Calculated properties

With r²SCAN ΔSCF on r²SCAN+rVV10 geometries, we obtain for a C atom (in C9H21O3Ti; bonded to H, O and 2 C; one of 3 alike) of the adsorbed product of the step O-H* + Ti(OiPr)4 → O-Ti(OiPr)3* + iPrOH on chlorine-passivated α-Al2O3(0001), 5.1 terminal Cl + 5.1 bridging OH per nm² (adsorbed at an areal density of 0.73/nm²) (remark: not checked against measurements; the product may have lower forms) a core-level C 1s binding-energy shift (relative to C bonded to H, O and 2 C in gaseous Ti(OiPr)4) of 1.38 eV, an initial-state part of the C 1s shift (relative to C bonded to H, O and 2 C in gaseous Ti(OiPr)4) of 2.28 eV and a final-state (screening) part of the C 1s shift (relative to C bonded to H, O and 2 C in gaseous Ti(OiPr)4) of -0.90 eV. With HSE06 ΔSCF on r²SCAN+rVV10 geometries, we obtain for a C atom (in C6H18HfN3; bonded to 3 H and N; one of 6 alike) of the adsorbed product of the step O-H* + Hf(NMe2)4 → O-Hf(NMe2)3* + HNMe2 on AlN(10-10), with one OH on each top Al and one H on each top N (coverage 1.08 per nm²) (remark: not checked against measurements; the surface is metastable, as it has a lower form; the product may have lower forms) a C 1s core-level shift (CLS) vs. C bonded to 3 H and N in gas-phase TDMAH, averaged over 8 such atoms of -1.10 eV. With HSE06 ΔSCF on r²SCAN+rVV10 geometries, we obtain for a C atom (in a molecule with no bond to the surface; bonded to 2 H and 2 C; one of 2 alike) of intact adsorbed BuNH2 on (101)-oriented α-cristobalite SiO2 with a single-silanol surface concentration of 4.9 × 10¹⁴ cm⁻² (adsorbed at an areal density of 0.61/nm²) (remark: not checked against measurements) a core-level C 1s binding-energy shift (relative to C bonded to 2 H and 2 C in gaseous BuNH2, a mean over 2 such atoms) of -0.27 eV. Calculations on a C atom (bonded to H and 2 C) of intact adsorbed acetylacetone (enol) on hydroxylated monoclinic HfO2(001), with 7.6 bridging OH per nm² (coverage 0.95 per nm²) with r²SCAN ΔSCF on r²SCAN+rVV10 geometries (remark: not checked against measurements; at best metastable, as a reacted form is lower) yield a BE(C 1s) − BE(C 1s of C bonded to H and 2 C in Hacac gas) of -0.33 eV, an initial-state part of the C 1s shift (relative to C bonded to H and 2 C in gaseous Hacac) of 0.74 eV and a final-state (screening) part of the C 1s shift (relative to C bonded to H and 2 C in gaseous Hacac) of -1.07 eV.